DFT results

Task: estimate the WC result for the Pt_Lu defect in VLuO4 (space group #15) (1 in 4) (remark: doubtful: it includes the strain energy of another functional's geometry).
Answer: substitutional energy 11.07 eV

Q: What does r2SCAN give for ZrScS3 (space group #188)?
A: The bulk modulus B is 49 GPa.

Task: estimate the HSE06 result for the (10-10) surface of WV2 (space group #194) (8.5 Å film).
Answer: calculated E_gap 0.00 eV

Q: What does r2SCAN give for the neutral V_As defect in AlGa5P4As2 (space group #8) (36-atom cell)?
A: The average displacement of first-nearest-neighbor atoms away from the defect site is -0.195 angstrom and the maximum host-atom displacement is 0.474 angstrom.

Task: estimate the HSE06 result for the Ga_Al defect in Al3NiIr2Ti3 (space group #189) (1 in 9).
Answer: substitutional energy 0.13 eV

Task: estimate the MACE-MPA-0 (machine-learned potential) result for the (010) surface of CuP4 (space group #14) (9.7 Å film).
Answer: specific surface energy 0.52 J/m²

Q: What does EAM (force field) give for the (110) surface of Zr (space group Fm-3m) (11.0 Å film)?
A: The specific surface energy is 1.63 J/m².
As measured, Zr (α (hcp), P63/mmc) has a mean surface energy of 1.9 J/m².

Task: estimate the PBEsol result for the neutral Sn_Pb defect (site 3 of 4) in Sn3Pb4S7 (space group #8) (42-atom cell).
Answer: calculated highest occupied to lowest unoccupied eigenvalue gap 0.000 eV